{"formula": "[MoF2(OH)2(H2O)2]− in water", "case": "octahedral quartet, three unpaired electrons", "xc": "ωB97M-V/SMD//B3LYP-D4 with no outer waters", "HOMO level [eV]": -6.947, "LUMO level (possibly a diffuse orbital) [eV]": 0.669, "ΔG_solv (implicit solvent) [kJ mol⁻¹]": -447.5, "dipole moment about the center of mass [D]": 16.21}
{"formula": "aqueous species Ru(C3H6NO2)(H2O)4²⁺", "case": "octahedral, doublet, ligand bound by 1 amine N and 1 carboxyl O; ligand, in any protonation state: β-alaninate", "xc": "ωB97M-V/SMD//B3LYP-D4 with no outer waters", "HOMO level [eV]": -9.947, "LUMO level (possibly a diffuse orbital) [eV]": -1.337, "ΔG_solv (implicit solvent) [kJ mol⁻¹]": -1031.2, "dipole moment about the center of mass [D]": 22.08}
{"formula": "[Ag(CH2N5)(H2O)](aq)", "case": "linear, singlet, ligand bound by 1 ring N; ligand, in any protonation state: 5-aminotetrazolate", "xc": "ωB97M-V/SMD//B3LYP-D4 with no outer waters", "HOMO level [eV]": -8.691, "LUMO level (possibly a diffuse orbital) [eV]": 0.525, "ΔG_solv (implicit solvent) [kJ mol⁻¹]": -154.9, "magnitude of the dipole moment [D]": 17.38}
{"formula": "aqueous [Fe(CH3O3S)(H2O)5]²⁺", "case": "octahedral, sextet, ligand bound by 1 sulfuryl O; ligand, in any protonation state: methanesulfonate", "xc": "ωB97M-V/SMD//B3LYP-D4 with no outer waters", "HOMO level [eV]": -11.276, "LUMO level (possibly a diffuse orbital) [eV]": -2.390, "ΔG_solv (implicit solvent) [kJ mol⁻¹]": -1022.4, "dipole moment about the center of mass [D]": 24.11}